DFT results

Sr₂ZrPdO₆ (Fm3̄m) | MACE-MPA-0 (machine-learned potential) | compression modulus 138 GPa
CsK2Cl3 (P-3m1) | vdW-DF-cx | compression modulus 16 GPa
MnAl₂ (P4/mmm) | PET-OMat-S (machine-learned potential) | compression modulus 95 GPa
LiGeBiSe3 (P3m1) | LDA | compression modulus 49 GPa
TaAg3 (Fm-3m) | r2SCAN | compression modulus 152 GPa
KTl3I4 (Cmmm) | SevenNet-0 (machine-learned potential) | compression modulus 13 GPa
VNiGa (P6₃/mmc) | PET-OMat-S (machine-learned potential) | compression modulus 165 GPa
RuCu₃Al₆ (P3m1) | SevenNet-0 (machine-learned potential) | compression modulus 111 GPa